* missing oxygen atom with 2 added hydrogen atoms near the interface of SiO₂ with the polar faces of GaN, depth 0.7 Å in a-SiO₂ from interface 1 with the Ga face (0001) of GaN: r2SCAN (remark: one site in one model; a metastable level in HSE06; the same calculation in HSE06 missed its lab check) energy of the +2/+1 transition level relative to the valence-band edge of GaN 1.79 eV, energy of the +1/0 transition level relative to the valence-band edge of GaN 0.65 eV
* N vacancy near the interface of Si₃N₄ deposited on the polar faces of GaN, depth 1.5 Å in a-Si₃N₄ from interface 1 with the Ga face (0001) of GaN: TASK (remark: one site in one model; the defect moves or rebonds away from this site; the same calculation in HSE06 missed its lab check) energy of the +1/-1 transition level relative to the valence-band edge of GaN 1.70 eV